Mo3RbTe3 (P63/m, no. 176), (0001) surface plane, 9.1 Å thin film by PBEsol => surface energy 0.82 J/m²
ZrHfS3Se (P3m1, no. 156), phosphorus on the selenium site, substituted fraction x = 1/4 by PBEsol (remark: doubtful) => total magnetic moment per cell 0.268 Bohr magnetons, max. atomic spin moment m_s 0.047 Bohr magnetons
SnGeSeTe (Pm), sheet, 2 layers by PBE (remark: doubtful: the gap is so narrow that the bands may be crossed or inverted) => computed energy band gap 0.13 eV
3R-MoSSe by PBE+D3(BJ) => ΔE_f -0.85 eV atom⁻¹
NbTaScLuO8 (P2, no. 3) by MACE-MPA-0 (machine-learned potential) => polycrystalline shear modulus in the Voigt-Reuss-Hill approximation 60.57 GPa, isotropic Young's modulus in the Voigt–Reuss–Hill (VRH) scheme 160.5 GPa, highest zone-center phonon frequency of the computed cell 784.5 cm-1, energy of mixing ΔE_mix (reference states: Sc2TaNbO8 and Lu2TaNbO8, both in space group P2) 2.879 meV/atom, Poisson's ratio ν_H in the Hill approximation 0.325, isotropic aggregate V_P 5.800 km s⁻¹
In4Se3S (C2/m), sheet, 2 layers by HSE06@PBE => computed energy band gap 1.85 eV
Sn4Ge7Si (P3m1, no. 156), neutral germanium antisite on the tin site (site 1 of 4), 36-atom simulation cell by r²SCAN => average outward breathing displacement of the defect's nearest neighbours -0.138 angstrom, maximum displacement of a host atom from its unrelaxed position 0.166 angstrom
GaIn2Se2S (Cm, no. 8), ultrathin sheet, number of layers: 2 by PBE+D3(BJ) => computed energy band gap 1.25 eV